Simulation summary

Formula; Symmetry; System; Functional; Volume [Å^3/atom]
BeHg₃S₂Se₂; Fmm2, orthorhombic; +1% (001) biaxial strain; vdW-DF-cx; 24
MgAg2Cu; I4/mmm; -1.2% biaxial strain in the (110) plane; EAM (force field); 17
CsRbNa₂TiTe₄; P2, monoclinic; -; DFT (r2SCAN); 43
Ti₂PtNiGe₂; R3m, rhombohedral; -; CAM-B3LYP; 16